DFT results

formula; symmetry; system; functional; remark; result
the gas-phase dissociation BMe2(SiMe3)⁺ → BMe2⁺ + SiMe3; -; -; ωB97M-V//ωB97X-D3(BJ); not checked against measurements; 0 K dissociation energy 1.65 eV
step HfBr4* + SiCl3* → HfBr3* + SiBrCl3* on the Si-terminated (210) facet of HfSi (axes b < c < a); -; -; rev-vdW-DF2; "this method missed its lab check; only an estimate, as no saddle converged; the top lies below the separated reactants or products"; ΔE‡ from the separately adsorbed reactants 1.78 eV
ordered Hf0.5Zr0.5O2; Pc; Si substitutional on Hf (Si(Hf)), total magnetic moment 1 μB for q = -1 and 0 μB for q = -2; DD-r2SCAN; "a lower electronic state was found; the host also self-traps holes; such values missed their lab check"; E_em for hole capture at q = -2 (vertical, if radiative) 4.13 eV
TiSi2; Cmcm; P migration by the interstitial mechanism, at rest P takes a site of Si and pushes that atom out, in the fastest direction, along [001], under 1 bar each of PH3 and H2, as if the solution stayed dilute and no compound formed; r2SCAN + harmonic transition-state theory; "not checked against measurements; the lowest interstitial has a host atom off its site, which may take a high barrier to reach; in the undisturbed crystal it would dissolve less, bind to vacancies more strongly and perhaps move faster; one saddle of the network is mostly a move of host atoms, with an assumed prefactor; a lower path may have been missed; reaching this path from the most stable site may cost more"; "common logarithm of the permeability coefficient in atoms per metre per second at 100 °C -48.5; common logarithm of the permeability coefficient in atoms per metre per second at 400 °C -16.9; common logarithm of the permeability coefficient in atoms per metre per second at 800 °C -2.0"
single adsorbed gold atom on (111)-oriented silver strained 3% in biaxial tension; -; -; transition-state theory on RPBE with r2SCAN+rVV10's prefactor; "not checked against measurements; only a scale, as the barrier is under 3 kT"; "per-path rate constant for hopping in the lowest-barrier direction at 100 °C 8.7e+10 s⁻¹; per-path rate constant for hopping in the lowest-barrier direction at 250 °C 1.9e+11 s⁻¹; per-path rate constant for hopping in the lowest-barrier direction at 400 °C 2.9e+11 s⁻¹"
clean Si(001)-(2×1) surface, ε_xx = ε_yy = +1.5%; -; neutral In atom on Si's site, lateral cell area of 2.44 nm²; rev-vdW-DF2//r2SCAN+rVV10; "r2SCAN+rVV10 missed its lab check; a bare dimer is flat rather than buckled in some state; may include the trapping of the dopant's carrier; on this stretched face a flat dimer may be lower"; "segregation energy to the first (top) atomic layer from the 9th (negative = energetically favored) -1.54 eV; segregation energy from layer 9 to layer 3 (between dimer rows), negative if favorable -0.57 eV; segregation energy from the ninth to the fourth atomic layer (between the dimer rows), negative if favourable -0.38 eV; E_seg, 9th → 6th layer (negative if favorable) 0.01 eV"
Al/H co-doped o-Hf0.5Zr0.5O2 (nonpolar Pbcn, Al on 3.12% of cation sites, H on 1.56% of anion sites); -; stress-free, Zr16Hf15AlO63H SQS supercell, one configuration; GGA-PBEsol; not checked against measurements; total energy difference with respect to the polar Pca2_1 polymorph 82.3 meV per formula unit
cubic ScAl; Pm-3m; Ge substitutional on Al (Ge(Al)); r²SCAN; not checked against measurements; heat of solution of germanium (references: bulk Ge and bulk Al) -0.07 eV